Relaxed structures from a DFT study of the reaction AlMe2(OiPr) → AlMe(OiPr)* + Me* (dissociative adsorption) on bare Rh(111)

They can include metastable forms and reference structures, such as a clean host or a free molecule. Learned potentials proposed many of the starting structures, and made any amorphous part.

A slab (AlC5H13ORh64, net moment 1.5 μB), relaxed in r2SCAN+rVV10 with the first 32 atoms held:
84
Lattice="10.7142 0 0 -5.3571 9.2788 0 0 0 25" pbc="T T F"
Rh 0 1.546 6
Rh 2.679 1.546 6
Rh 5.357 1.546 6
Rh 8.036 1.546 6
Rh -1.339 3.866 6
Rh 1.339 3.866 6
Rh 4.018 3.866 6
Rh 6.696 3.866 6
Rh -2.679 6.186 6
Rh 0 6.186 6
Rh 2.679 6.186 6
Rh 5.357 6.186 6
Rh -4.018 8.506 6
Rh -1.339 8.506 6
Rh 1.339 8.506 6
Rh 4.018 8.506 6
Rh 1.339 0.773 8.187
Rh 4.018 0.773 8.187
Rh 6.696 0.773 8.187
Rh 9.375 0.773 8.187
Rh 0 3.093 8.187
Rh 2.679 3.093 8.187
Rh 5.357 3.093 8.187
Rh 8.036 3.093 8.187
Rh -1.339 5.413 8.187
Rh 1.339 5.413 8.187
Rh 4.018 5.413 8.187
Rh 6.696 5.413 8.187
Rh -2.679 7.732 8.187
Rh 0 7.732 8.187
Rh 2.679 7.732 8.187
Rh 5.357 7.732 8.187
Rh 2.682 -0.001 10.337
Rh 5.365 0.007 10.337
Rh 10.712 0 10.336
Rh 1.342 2.314 10.336
Rh 4.031 2.315 10.346
Rh -2.678 4.638 10.327
Rh -0.007 4.637 10.335
Rh 2.686 4.632 10.341
Rh 5.349 4.633 10.325
Rh -4.017 6.958 10.338
Rh 1.339 6.963 10.337
Rh 4.02 6.958 10.341
Rh 8.029 0.013 10.354
Rh 6.686 2.316 10.379
Rh 9.353 2.317 10.356
Rh -1.342 6.975 10.372
Rh 0.011 1.549 12.493
Rh 2.642 1.568 12.476
Rh -1.337 3.879 12.49
Rh 1.339 3.87 12.492
Rh 4.016 3.87 12.508
Rh 6.695 3.9 12.504
Rh -2.685 6.179 12.5
Rh 0.006 6.164 12.497
Rh 2.682 6.168 12.498
Rh 5.361 6.177 12.499
Rh -4.027 8.497 12.488
Rh -1.331 8.483 12.55
Rh 1.365 8.464 12.477
Rh 4.028 8.481 12.495
Rh 8.069 1.521 12.587
Rh 5.304 1.501 12.66
C 4.694 0.489 14.416
H -1.257 8.773 14.379
Al 6.444 2.666 14.579
O 7.863 1.607 14.735
H -0.104 1.655 14.844
H 4.133 8.691 14.847
H 5.554 0.188 15.026
H 4.015 1.111 15.008
C -0.673 1.947 15.743
H -0.834 3.026 15.703
H 2.609 8.445 15.728
C 8.728 1.194 15.796
C 3.565 8.971 15.751
H 4.781 3.767 16.178
C 5.736 3.251 16.302
H -0.054 1.708 16.61
H 4.14 8.628 16.613
H 8.203 1.46 16.724
H 6.428 3.951 16.78
H 5.583 2.414 16.991

A slab (AlC5H13ORh64, net moment 1.3 μB), relaxed in r2SCAN+rVV10 with the first 32 atoms held:
84
Lattice="10.7142 0 0 -5.3571 9.2788 0 0 0 25" pbc="T T F"
Rh 0 1.546 6
Rh 2.679 1.546 6
Rh 5.357 1.546 6
Rh 8.036 1.546 6
Rh -1.339 3.866 6
Rh 1.339 3.866 6
Rh 4.018 3.866 6
Rh 6.696 3.866 6
Rh -2.679 6.186 6
Rh 0 6.186 6
Rh 2.679 6.186 6
Rh 5.357 6.186 6
Rh -4.018 8.506 6
Rh -1.339 8.506 6
Rh 1.339 8.506 6
Rh 4.018 8.506 6
Rh 1.339 0.773 8.187
Rh 4.018 0.773 8.187
Rh 6.696 0.773 8.187
Rh 9.375 0.773 8.187
Rh 0 3.093 8.187
Rh 2.679 3.093 8.187
Rh 5.357 3.093 8.187
Rh 8.036 3.093 8.187
Rh -1.339 5.413 8.187
Rh 1.339 5.413 8.187
Rh 4.018 5.413 8.187
Rh 6.696 5.413 8.187
Rh -2.679 7.732 8.187
Rh 0 7.732 8.187
Rh 2.679 7.732 8.187
Rh 5.357 7.732 8.187
Rh 2.682 -0.001 10.332
Rh 5.363 0.011 10.348
Rh 10.713 0 10.335
Rh 1.342 2.317 10.335
Rh 4.031 2.315 10.35
Rh -0.006 4.634 10.336
Rh 2.685 4.632 10.342
Rh 5.35 4.632 10.325
Rh 8.035 4.632 10.329
Rh 1.339 6.963 10.339
Rh 4.019 6.955 10.339
Rh 6.696 6.956 10.338
Rh 8.028 0.011 10.351
Rh 6.685 2.317 10.377
Rh 9.354 2.315 10.357
Rh -1.341 6.967 10.356
Rh 0.017 1.547 12.489
Rh 2.653 1.559 12.477
Rh -1.334 3.879 12.493
Rh 1.337 3.87 12.495
Rh 4.015 3.874 12.501
Rh 6.697 3.892 12.513
Rh -2.687 6.175 12.501
Rh 0.002 6.172 12.499
Rh 2.68 6.175 12.502
Rh 5.361 6.178 12.499
Rh -4.021 8.497 12.49
Rh -1.339 8.481 12.505
Rh 1.351 8.469 12.483
Rh 4.029 8.482 12.492
Rh 8.074 1.515 12.565
Rh 5.307 1.513 12.687
C 4.784 0.875 14.646
Al 6.537 2.555 14.603
H -1.029 9.142 14.556
O 7.964 1.499 14.691
H -0.166 2.035 14.927
H 3.878 9.208 14.947
H 4.025 1.511 15.111
H 5.584 0.683 15.381
C 8.884 0.798 15.532
C -0.648 1.687 15.852
H 5.113 4.073 16.071
C 6.036 3.509 16.232
H 0.098 1.143 16.435
H -0.97 2.568 16.414
H 6.813 4.23 16.5
H 1.983 8.911 16.489
C 8.16 0.297 16.765
H 5.883 2.843 17.086
H 7.763 1.135 17.344
H 3.492 9.016 17.401

A slab (AlC5H13ORh64, net moment 1.3 μB), relaxed in r2SCAN+rVV10 with the first 32 atoms held:
84
Lattice="10.7142 0 0 -5.3571 9.2788 0 0 0 25" pbc="T T F"
Rh 0 1.546 6
Rh 2.679 1.546 6
Rh 5.357 1.546 6
Rh 8.036 1.546 6
Rh -1.339 3.866 6
Rh 1.339 3.866 6
Rh 4.018 3.866 6
Rh 6.696 3.866 6
Rh -2.679 6.186 6
Rh 0 6.186 6
Rh 2.679 6.186 6
Rh 5.357 6.186 6
Rh -4.018 8.506 6
Rh -1.339 8.506 6
Rh 1.339 8.506 6
Rh 4.018 8.506 6
Rh 1.339 0.773 8.187
Rh 4.018 0.773 8.187
Rh 6.696 0.773 8.187
Rh 9.375 0.773 8.187
Rh 0 3.093 8.187
Rh 2.679 3.093 8.187
Rh 5.357 3.093 8.187
Rh 8.036 3.093 8.187
Rh -1.339 5.413 8.187
Rh 1.339 5.413 8.187
Rh 4.018 5.413 8.187
Rh 6.696 5.413 8.187
Rh -2.679 7.732 8.187
Rh 0 7.732 8.187
Rh 2.679 7.732 8.187
Rh 5.357 7.732 8.187
Rh 0.001 -0.001 10.336
Rh 2.682 0.004 10.337
Rh 5.361 0.007 10.346
Rh 8.033 0.006 10.338
Rh 1.347 2.319 10.338
Rh 9.37 2.321 10.33
Rh -0.003 4.633 10.345
Rh 2.677 4.642 10.318
Rh 8.029 4.636 10.344
Rh -1.338 6.955 10.337
Rh 1.345 6.958 10.337
Rh 4.025 6.95 10.341
Rh 6.695 6.953 10.337
Rh 4.034 2.319 10.356
Rh 6.691 2.329 10.376
Rh 5.372 4.626 10.365
Rh 0.005 1.543 12.493
Rh 2.664 1.546 12.5
Rh 8.061 1.532 12.483
Rh -1.318 3.87 12.488
Rh 1.353 3.865 12.497
Rh 4.001 3.879 12.506
Rh -2.672 6.206 12.485
Rh 0.011 6.185 12.498
Rh 2.683 6.181 12.494
Rh 5.356 6.198 12.506
Rh -4.022 8.51 12.494
Rh -1.348 8.491 12.483
Rh 1.349 8.487 12.493
Rh 4.024 8.502 12.498
Rh 5.363 1.51 12.559
Rh 6.733 3.895 12.715
Al 5.2 3.339 14.629
O 5.39 1.572 14.678
H 8.475 3.868 14.674
C 7.393 4.064 14.744
H 0.597 8.902 14.874
H 7.264 5.077 15.135
H -1.826 9.1 15.319
C 5.583 0.435 15.527
H 7.102 3.354 15.54
C 4.253 0.018 16.118
H 7.588 1.005 16.077
C 4.44 4.184 16.218
H 4.568 5.269 16.177
H 3.367 3.986 16.273
C 6.643 0.748 16.561
H -0.992 8.388 16.712
H 3.854 0.81 16.758
H 4.898 3.824 17.144
H 6.327 1.579 17.197
H 1.456 9.158 17.2

A slab (AlC5H13ORh64, net moment 1.6 μB), relaxed in r2SCAN+rVV10 with the first 32 atoms held:
84
Lattice="10.7142 0 0 -5.3571 9.2788 0 0 0 25" pbc="T T F"
Rh 0 1.546 6
Rh 2.679 1.546 6
Rh 5.357 1.546 6
Rh 8.036 1.546 6
Rh -1.339 3.866 6
Rh 1.339 3.866 6
Rh 4.018 3.866 6
Rh 6.696 3.866 6
Rh -2.679 6.186 6
Rh 0 6.186 6
Rh 2.679 6.186 6
Rh 5.357 6.186 6
Rh -4.018 8.506 6
Rh -1.339 8.506 6
Rh 1.339 8.506 6
Rh 4.018 8.506 6
Rh 1.339 0.773 8.187
Rh 4.018 0.773 8.187
Rh 6.696 0.773 8.187
Rh 9.375 0.773 8.187
Rh 0 3.093 8.187
Rh 2.679 3.093 8.187
Rh 5.357 3.093 8.187
Rh 8.036 3.093 8.187
Rh -1.339 5.413 8.187
Rh 1.339 5.413 8.187
Rh 4.018 5.413 8.187
Rh 6.696 5.413 8.187
Rh -2.679 7.732 8.187
Rh 0 7.732 8.187
Rh 2.679 7.732 8.187
Rh 5.357 7.732 8.187
Rh 2.686 0.007 10.342
Rh 10.71 0 10.336
Rh -1.332 2.325 10.318
Rh 1.343 2.32 10.34
Rh 4.013 2.334 10.336
Rh 6.691 2.313 10.345
Rh 0.004 4.637 10.347
Rh 8.024 4.634 10.347
Rh -1.34 6.963 10.339
Rh 4.015 6.959 10.336
Rh 6.692 6.952 10.342
Rh 5.363 0.004 10.357
Rh 2.688 4.634 10.351
Rh 5.35 4.628 10.356
Rh 1.34 6.962 10.354
Rh 2.669 9.278 10.354
Rh -0.004 1.545 12.495
Rh 2.677 1.54 12.494
Rh 5.339 1.553 12.521
Rh 8.062 1.562 12.515
Rh -1.347 3.86 12.499
Rh 1.328 3.86 12.495
Rh 6.693 3.863 12.517
Rh -2.685 6.184 12.499
Rh -0.021 6.17 12.496
Rh 2.679 6.187 12.486
Rh 5.36 6.189 12.494
Rh -4.02 8.504 12.498
Rh -1.357 8.502 12.502
Rh 4.037 8.511 12.493
Rh 4.008 3.866 12.635
Rh 1.334 8.478 12.564
Al 6.742 1.08 14.561
C 3.773 3.978 14.691
O 1.357 8.581 14.701
H 2.483 6.879 14.824
H 2.729 4.176 14.952
H 4.081 3.021 15.117
H 4.41 4.782 15.072
H 0.083 6.309 15.06
C 1.837 7.487 15.489
C 0.66 6.646 15.932
H 6.575 3.138 16.058
C 6.729 2.073 16.243
H 3.526 8.588 16.252
H 0.999 5.761 16.474
H -0.005 7.226 16.575
C 2.684 8.005 16.633
H 7.686 1.957 16.761
H 5.937 1.724 16.913
H 3.08 7.169 17.212
H 2.09 8.636 17.298

A slab (AlC5H13ORh64, net moment 1.5 μB), relaxed in r2SCAN+rVV10 with the first 32 atoms held:
84
Lattice="10.7142 0 0 -5.3571 9.2788 0 0 0 25" pbc="T T F"
Rh 0 1.546 6
Rh 2.679 1.546 6
Rh 5.357 1.546 6
Rh 8.036 1.546 6
Rh -1.339 3.866 6
Rh 1.339 3.866 6
Rh 4.018 3.866 6
Rh 6.696 3.866 6
Rh -2.679 6.186 6
Rh 0 6.186 6
Rh 2.679 6.186 6
Rh 5.357 6.186 6
Rh -4.018 8.506 6
Rh -1.339 8.506 6
Rh 1.339 8.506 6
Rh 4.018 8.506 6
Rh 1.339 0.773 8.187
Rh 4.018 0.773 8.187
Rh 6.696 0.773 8.187
Rh 9.375 0.773 8.187
Rh 0 3.093 8.187
Rh 2.679 3.093 8.187
Rh 5.357 3.093 8.187
Rh 8.036 3.093 8.187
Rh -1.339 5.413 8.187
Rh 1.339 5.413 8.187
Rh 4.018 5.413 8.187
Rh 6.696 5.413 8.187
Rh -2.679 7.732 8.187
Rh 0 7.732 8.187
Rh 2.679 7.732 8.187
Rh 5.357 7.732 8.187
Rh 0 0.002 10.339
Rh 5.355 0.014 10.348
Rh 8.034 0.005 10.339
Rh 1.34 2.321 10.329
Rh 6.686 2.323 10.339
Rh 0.006 4.635 10.335
Rh 8.033 4.638 10.337
Rh -4.015 6.963 10.338
Rh -1.336 6.969 10.343
Rh 1.341 6.966 10.337
Rh 4.018 6.959 10.336
Rh -2.668 9.275 10.324
Rh 4.024 2.31 10.373
Rh 9.361 2.31 10.373
Rh 2.69 4.624 10.351
Rh 5.349 4.629 10.352
Rh 0.009 1.545 12.502
Rh 2.651 1.529 12.505
Rh -1.323 3.883 12.498
Rh 1.324 3.863 12.49
Rh 6.719 3.913 12.477
Rh -2.666 6.199 12.499
Rh 0.001 6.183 12.496
Rh 2.674 6.189 12.495
Rh 5.373 6.209 12.489
Rh -4.013 8.513 12.499
Rh -1.341 8.504 12.507
Rh 1.339 8.465 12.478
Rh 4.028 8.499 12.49
Rh 8.045 1.564 12.554
Rh 4.029 3.905 12.562
Rh 5.414 1.533 12.675
C 6.598 1.547 14.425
H 7.756 1.505 14.384
Al 3.821 2.022 14.581
O 4.013 3.793 14.705
H 2.93 5.529 14.809
H 6.381 0.661 15.03
H 6.446 2.456 15.021
H 5.344 6.024 15.069
C 3.55 4.904 15.484
C 4.745 5.714 15.935
H -1.49 9.265 16.11
H 1.821 3.855 16.232
C 3.701 1.054 16.272
H 4.422 6.616 16.46
C 2.675 4.417 16.619
H 5.381 5.124 16.599
H 2.708 1.168 16.715
H 4.434 1.409 17.002
H 2.292 5.268 17.185
H 3.241 3.777 17.299

A slab (AlC5H13ORh64, net moment 1.5 μB), relaxed in r2SCAN+rVV10 with the first 32 atoms held:
84
Lattice="10.7142 0 0 -5.3571 9.2788 0 0 0 25" pbc="T T F"
Rh 0 1.546 6
Rh 2.679 1.546 6
Rh 5.357 1.546 6
Rh 8.036 1.546 6
Rh -1.339 3.866 6
Rh 1.339 3.866 6
Rh 4.018 3.866 6
Rh 6.696 3.866 6
Rh -2.679 6.186 6
Rh 0 6.186 6
Rh 2.679 6.186 6
Rh 5.357 6.186 6
Rh -4.018 8.506 6
Rh -1.339 8.506 6
Rh 1.339 8.506 6
Rh 4.018 8.506 6
Rh 1.339 0.773 8.187
Rh 4.018 0.773 8.187
Rh 6.696 0.773 8.187
Rh 9.375 0.773 8.187
Rh 0 3.093 8.187
Rh 2.679 3.093 8.187
Rh 5.357 3.093 8.187
Rh 8.036 3.093 8.187
Rh -1.339 5.413 8.187
Rh 1.339 5.413 8.187
Rh 4.018 5.413 8.187
Rh 6.696 5.413 8.187
Rh -2.679 7.732 8.187
Rh 0 7.732 8.187
Rh 2.679 7.732 8.187
Rh 5.357 7.732 8.187
Rh -0.001 0.002 10.338
Rh 2.68 0.004 10.337
Rh 5.36 0.013 10.344
Rh 4.028 2.322 10.339
Rh 9.373 2.32 10.33
Rh -0.006 4.634 10.336
Rh 2.681 4.638 10.338
Rh -4.018 6.958 10.335
Rh -1.341 6.965 10.335
Rh 1.336 6.969 10.342
Rh 4.015 6.963 10.339
Rh 2.669 9.275 10.326
Rh 1.352 2.309 10.373
Rh 6.689 2.31 10.376
Rh 5.363 4.629 10.35
Rh 8.022 4.622 10.356
Rh -0.01 1.544 12.501
Rh 8.058 1.533 12.514
Rh 2.664 1.564 12.549
Rh -1.326 3.863 12.493
Rh 1.324 3.883 12.497
Rh 3.995 3.911 12.478
Rh -2.672 6.194 12.49
Rh 0.002 6.183 12.493
Rh 2.667 6.198 12.5
Rh 5.343 6.207 12.491
Rh -4.031 8.498 12.49
Rh -1.338 8.463 12.475
Rh 1.342 8.502 12.506
Rh 4.012 8.513 12.5
Rh 6.688 3.909 12.569
Rh 5.295 1.525 12.664
H 2.941 1.462 14.375
C 4.101 1.484 14.41
Al 6.869 2.017 14.588
O 6.616 3.772 14.701
H -2.376 5.793 14.873
H 4.308 0.582 14.995
H 4.265 2.375 15.028
H 5.866 5.634 15.036
C 6.495 4.902 15.571
C -2.855 5.508 15.823
H 1.817 9.275 16.111
C 7.049 1.068 16.285
H -2.2 4.788 16.322
H -2.937 6.404 16.44
H 4.813 4.055 16.628
H 7.93 1.419 16.831
C 5.793 4.483 16.847
H 6.178 1.211 16.931
H 6.388 3.746 17.391
H 5.647 5.352 17.492

A slab (AlC5H13ORh64, net moment 1.5 μB), relaxed in r2SCAN+rVV10 with the first 32 atoms held:
84
Lattice="10.7142 0 0 -5.3571 9.2788 0 0 0 25" pbc="T T F"
Rh 0 1.546 6
Rh 2.679 1.546 6
Rh 5.357 1.546 6
Rh 8.036 1.546 6
Rh -1.339 3.866 6
Rh 1.339 3.866 6
Rh 4.018 3.866 6
Rh 6.696 3.866 6
Rh -2.679 6.186 6
Rh 0 6.186 6
Rh 2.679 6.186 6
Rh 5.357 6.186 6
Rh -4.018 8.506 6
Rh -1.339 8.506 6
Rh 1.339 8.506 6
Rh 4.018 8.506 6
Rh 1.339 0.773 8.187
Rh 4.018 0.773 8.187
Rh 6.696 0.773 8.187
Rh 9.375 0.773 8.187
Rh 0 3.093 8.187
Rh 2.679 3.093 8.187
Rh 5.357 3.093 8.187
Rh 8.036 3.093 8.187
Rh -1.339 5.413 8.187
Rh 1.339 5.413 8.187
Rh 4.018 5.413 8.187
Rh 6.696 5.413 8.187
Rh -2.679 7.732 8.187
Rh 0 7.732 8.187
Rh 2.679 7.732 8.187
Rh 5.357 7.732 8.187
Rh -0.001 0.002 10.338
Rh -1.337 2.326 10.326
Rh 1.339 2.321 10.336
Rh -2.673 4.636 10.327
Rh 2.679 4.636 10.338
Rh 5.343 4.63 10.349
Rh -1.34 6.96 10.338
Rh 1.339 6.961 10.341
Rh 4.017 6.958 10.343
Rh 6.695 6.957 10.337
Rh 2.672 9.276 10.328
Rh 2.68 0.013 10.354
Rh 5.36 0.011 10.356
Rh 4.032 2.314 10.361
Rh 6.7 2.322 10.361
Rh 0.003 4.631 10.361
Rh -0.028 1.529 12.495
Rh 2.664 1.529 12.525
Rh 8.074 1.526 12.516
Rh -1.344 3.866 12.506
Rh 1.324 3.875 12.536
Rh 4.022 3.889 12.525
Rh 6.698 3.908 12.518
Rh -2.681 6.183 12.5
Rh -0.007 6.183 12.497
Rh 2.679 6.215 12.492
Rh 5.364 6.191 12.5
Rh -4.021 8.498 12.494
Rh -1.347 8.487 12.489
Rh 1.348 8.491 12.498
Rh 4.023 8.506 12.499
Rh 5.361 1.517 12.585
C 2.646 3.108 14.167
Al 7.059 2.541 14.549
H 2.649 2.066 14.564
H 1.764 3.61 14.623
H 3.549 3.601 14.59
O 5.521 1.629 14.731
H 1.132 8.388 14.821
H 4.231 0.098 15.111
C 5.094 0.571 15.605
C 0.827 8.814 15.791
H -1.892 3.629 16.033
C 7.909 3.063 16.232
H 1.71 9.25 16.264
H 0.471 7.986 16.408
H 3.884 1.942 16.756
H 8.177 2.196 16.843
H 7.242 3.698 16.822
C 4.654 1.186 16.921
H 5.502 1.658 17.422
H 4.248 0.417 17.581
